Calculated properties

Sn₄S₂TeSe (Pm, no. 6) was studied in DFT (r2SCAN), where its conduction-band effective mass equals 0.38 m_0.

Within DFT-PBEsol, BaCdPF (P4/nmm, no. 129) is found to have a conduction-band effective mass of 0.27 m_0.

Sn₂Ge₂SeS₂Te (Pm, no. 6) (+1.6% uniaxial strain along [001]) was studied in rev-vdW-DF2, where its conduction-band effective mass equals 0.48 m_0.

titanium(IV) oxide-II was studied in DFT (LDA) (remark: doubtful), where its conduction-band effective mass equals 1.96 m_0. Measurements on TiO2 (anatase, I41/amd) find an electron mass of 1 m_e (approximate).

ZrSiO4 (I41/amd) was studied in PW91 (remark: doubtful), where its conduction-band effective mass equals 3.04 m_0.

LaTaO4 (P2/c) (-1% uniaxial strain along [001]) was studied in DFT (r2SCAN), where its conduction-band effective mass equals 1.59 m_0.

ordered Sc₀.₂₅Al₀.₇₅N (Cm, no. 8) (-1% biaxial strain in the (100) plane) was studied in vdW-DF2, where its conduction-band effective mass equals 1.10 m_0.

Within DFT-PBEsol, Y4Sc3InN8 (P2/m) (-1% uniaxial strain along [001]) (remark: doubtful) is found to have a conduction-band effective mass of 0.22 m_0.

ordered Ge₀.₉Si₀.₁ (R3m, no. 160) was studied in DFT (LDA) (remark: doubtful: the gap is so narrow that the bands may be inverted), where its conduction-band effective mass equals 0.02 m_0.

A two-dimensional crystal of Sn₂GeMgO₄ (-0.8% uniaxial strain along a shortest lattice vector) was studied in r2SCAN+rVV10, where its conduction-band effective mass equals 1.49 m_0.

Within DFT (r2SCAN), TaNbV₂O₁₀ (Pm, no. 6) (remark: doubtful) is found to have a conduction-band effective mass of 1.56 m_0.

Within DFT-PBEsol, BaHgS2 (R-3m) is found to have a conduction-band effective mass of 0.41 m_0.

Within DFT-PBE, a two-dimensional crystal of ordered MoSe₀.₅S₁.₅ (-1.6% uniaxial strain along a shortest lattice vector) is found to have a conduction-band effective mass of 0.61 m_0.

ordered PbS₀.₂Te₀.₈ (I4/mmm, no. 139) was studied in DFT-PBEsol (remark: doubtful: the gap is so narrow that the bands may be inverted), where its conduction-band effective mass equals 0.16 m_0.

lead zirconate titanate 50/50 (P4/mmm, no. 123) (started as P4/mmm) was studied in DFT (r2SCAN) (remark: doubtful), where its conduction-band effective mass equals 0.79 m_0.

Within DFT (LDA), GeSi₂ (Cm, no. 8) (+0.75% uniaxial strain along [001]) (remark: doubtful) is found to have a conduction-band effective mass of 0.28 m_0.